We ran r2SCAN meta-GGA on orthorhombic Hf4CN (Cmmm) and found that its unit-cell parameter a is 7.562 Å, its lattice constant b is 7.578 Å and its unit-cell edge length c is 3.292 Å.

We ran DFT (PBEsol) on niobium at the tungsten position (Nb_W) in rhombohedral WZrLi2O6 (R3) (1/4 substitution) and found that its unit-cell parameter a is 5.177 Å, its unit-cell edge length c is 13.94 Å, its mean distance between the dopant and its 6 nearest neighbours is 1.984 Å and its relative change in volume per atom is 0.624 %.

When Cu substituting for Fe (next to 4 Co, 4 Fe and 4 Pt) in Fe5CoPt2Ni2 (Pmm2) (10% Cu) is calculated with DFT (PBEsol), the unit-cell parameter a is 2.604 Å, the lattice constant b is 3.537 Å, the unit-cell edge length c is 12.94 Å, the mean distance between the dopant and its 12 nearest neighbours is 2.575 Å and the relative change in volume per atom is 0.038 %.

When tin at the bismuth position (Sn_Bi) in rhombohedral BiNaH6 (R-3) (1/4 substitution) is calculated with DFT (PBE), the unit-cell parameter a is 4.930 Å, the mean distance between the dopant and its 6 nearest neighbours is 1.860 Å and the relative change in volume per atom is -5.262 %.

When gold at the zinc position (Au_Zn) in 2H-ZnS (12.5% Au-doped) is calculated with DFT (PBEsol), the unit-cell parameter a is 3.785 Å, the unit-cell edge length c is 6.297 Å, the mean distance between the dopant and its 4 nearest neighbours is 2.419 Å and the relative change in volume per atom is 1.405 %.

We ran DFT (PBEsol) on hexagonal Cu6PtRh (P-6m2) and found that its unit-cell parameter a is 5.179 Å and its unit-cell edge length c is 4.197 Å.

Measurements on Ti2C (Fd-3m) find a = 8.6 Å (ordered carbon vacancies, 33 at.% C). We ran DFT (PBEsol) on cubic Ti2C and found that its unit-cell parameter a is 8.550 Å, its mass per unit volume is 4.580 g/cm^3, its mean distance to the closest neighbouring atom is 2.089 Å and its separation of the closest pair of atoms is 2.089 Å.

When rhombohedral ZrTiN2 (R-3m) is calculated with DFT (PBE), the unit-cell parameter a is 3.141 Å and the unit-cell edge length c is 15.29 Å.

When N substituting for O in Ag2O (P42/nnm) (under -0.8% of biaxial strain in the (001) plane, 12.5% N) is calculated with DFT (PBEsol), the unit-cell parameter a is 4.666 Å, the mean distance between the dopant and its 4 nearest neighbours is 1.977 Å and the relative change in volume per atom is -0.914 %.

Measurements on GdCl3 (P63/m) find a = 7.363, c = 4.105 Å (hexagonal) and a density of 4.52 g/cm³ (hexagonal, 273 K). We ran DFT (PBEsol) on GdCl3 (P63/m) and found that its unit-cell parameter a is 7.319 Å, its unit-cell edge length c is 4.045 Å, its mass per unit volume is 4.666 g/cm^3, its mean distance to the closest neighbouring atom is 2.790 Å and its separation of the closest pair of atoms is 2.790 Å.

When aluminum at the tin position (Al_Sn) in orthorhombic SnSe (Pnma) (12.5% Al-doped) is calculated with rev-vdW-DF2, the unit-cell parameter a is 11.58 Å, the lattice constant b is 4.169 Å, the unit-cell edge length c is 4.433 Å, the mean distance between the dopant and its 3 nearest neighbours is 2.492 Å and the relative change in volume per atom is -2.195 %.

We ran DFT (PBEsol) on fluorine at the oxygen position (F_O) (site 5 of 6) in orthorhombic Zr3HfO8 (Pmm2) (1/16 substitution) and found that its unit-cell parameter a is 3.406 Å, its lattice constant b is 7.693 Å, its unit-cell edge length c is 5.137 Å, its mean distance between the dopant and its 2 nearest neighbours is 2.213 Å and its relative change in volume per atom is 1.774 %.

When germanium at the aluminum position (Ge_Al) (site 1 of 2) in rhombohedral Al2InScO6 (R3) (1/8 substitution) is calculated with DFT (PBE), the unit-cell parameter a is 5.189 Å, the unit-cell edge length c is 13.39 Å, the mean distance between the dopant and its 6 nearest neighbours is 1.950 Å and the relative change in volume per atom is 1.043 %.

We ran DFT (PBE) on germanium at the phosphorus position (Ge_P) in cubic Al4P3N (P-43m) (1/12 substitution) and found that its unit-cell parameter a is 5.231 Å, its mean distance between the dopant and its 4 nearest neighbours is 2.441 Å and its relative change in volume per atom is 0.918 %.

We ran DFT (PBEsol) on rhombohedral SnIn4S8 (R3m) and found that its unit-cell parameter a is 7.540 Å and its unit-cell edge length c is 18.43 Å.

We ran DFT (PBE) on Mg substituting for In in InAg3O2 (R-3m) (1 in 4) and found that its unit-cell parameter a is 6.599 Å, its unit-cell edge length c is 9.351 Å, its mean distance between the dopant and its 2 nearest neighbours is 1.891 Å and its relative change in volume per atom is -2.350 %.

When orthorhombic PtRu3 (Imm2) is calculated with r2SCAN meta-GGA, the unit-cell parameter a is 2.726 Å, the lattice constant b is 8.657 Å and the unit-cell edge length c is 4.721 Å.

We ran DFT-LDA on trigonal Zn4S3Se (P3m1) and found that its unit-cell parameter a is 3.791 Å, its unit-cell edge length c is 12.47 Å, its mass per unit volume is 4.671 g/cm^3, its mean distance to the closest neighbouring atom is 2.310 Å and its separation of the closest pair of atoms is 2.291 Å.

We ran DFT (PBE) on LaLuO3 (P3m1) and found that its unit-cell parameter a is 3.764 Å, its unit-cell edge length c is 5.996 Å, its mass per unit volume is 8.168 g/cm^3, its mean distance to the closest neighbouring atom is 2.279 Å and its separation of the closest pair of atoms is 2.143 Å.

We ran DFT (PBE) on trigonal CdMgS2 (P3m1) and found that its unit-cell parameter a is 4.123 Å, its unit-cell edge length c is 6.674 Å, its mass per unit volume is 3.395 g/cm^3, its mean distance to the closest neighbouring atom is 2.494 Å and its separation of the closest pair of atoms is 2.469 Å.

We ran DFT (PBEsol) on oxygen at the nitrogen position (O_N) in rhombohedral MgGeN2 (R-3m) (1/14 substitution) and found that its unit-cell parameter a is 2.985 Å, its unit-cell edge length c is 14.99 Å, its mean distance between the dopant and its 6 nearest neighbours is 2.173 Å and its relative change in volume per atom is 1.923 %.

We ran PBE+D3(BJ) on phosphorus at the sulfur position (P_S) (site 5 of 5) in monoclinic Sn4S7Se (Pm) (7.14% P-doped) and found that its unit-cell parameter a is 5.581 Å, its lattice constant b is 7.443 Å, its unit-cell edge length c is 6.447 Å, its mean distance between the dopant and its 3 nearest neighbours is 2.602 Å and its relative change in volume per atom is -2.658 %.

When Pd2Pt4Ge3 (Amm2) is calculated with DFT-LDA, the unit-cell parameter a is 3.472 Å, the lattice constant b is 11.56 Å, the unit-cell edge length c is 6.588 Å, the mass per unit volume is 15.21 g/cm^3, the mean distance to the closest neighbouring atom is 2.480 Å and the separation of the closest pair of atoms is 2.424 Å.

When rhombohedral AsP (R3m) is calculated with DFT (PBEsol), the unit-cell parameter a is 3.633 Å, the unit-cell edge length c is 9.641 Å, the mass per unit volume is 4.788 g/cm^3, the mean distance to the closest neighbouring atom is 2.429 Å and the separation of the closest pair of atoms is 2.429 Å.